First-principles data

We ran WC on Zn2AgCo (space group #123) ((001) plane strained biaxially by -0.5%) and found that its average electron speed at the Fermi level is 4.614 10⁵ m/s.
We ran SCAN on CrTaCN (space group #160) and found that its average electron speed at the Fermi level is 6.121 10⁵ m/s and its maximum spin magnetic moment on a single atom is 2.330 μB.
When SnInAg2 (space group #65) ((010) plane strained biaxially by -1%) is calculated with r2SCAN+rVV10, the average electron speed at the Fermi level is 11.95 10⁵ m/s.
We ran r2SCAN meta-GGA on MoAl (space group Cmmm) (+4.5% uniaxial strain along [100], other dimensions held) (remark: doubtful) and found that its average electron speed at the Fermi level is 6.069 10⁵ m/s and its E_strained − E_unstrained is 25.82 meV per atom.
We ran DFT (PBEsol) on AgSn (space group R-3m) (remark: doubtful) and found that its average electron speed at the Fermi level is 12.47 10⁵ m/s.
When L12 AuCu3 (space group Pm-3m) is calculated with DFT (PBEsol) (remark: doubtful), the average electron speed at the Fermi level is 8.245 10⁵ m/s.
We ran LAK on WHfN2 (space group #156) (remark: doubtful) and found that its average electron speed at the Fermi level is 2.126 10⁵ m/s.
When InSb (space group #123) is calculated with optB88-vdW (remark: doubtful), the average electron speed at the Fermi level is 8.798 10⁵ m/s.